{"compound": "triclinic Ag4In4TeSe7", "space_group": "#1", "method": "r2SCAN", "energy of mixing from AgInTe2 and AgInSe2 in the P21 structure [meV/atom]": 1.156}